DFT results

compound, space group, theory, ΔEf [eV/atom]
monoclinic ZrSn₂PtSe₈, #12, PET-OMAD-S (machine-learned potential), -0.56
Mn2HgGe, Pmmm, PBE, 0.21
AgCu5Al2, Amm2, PBE, -0.13
tetragonal GaNbO₄ (gallium orthoniobate), #115, PBEsol, -2.31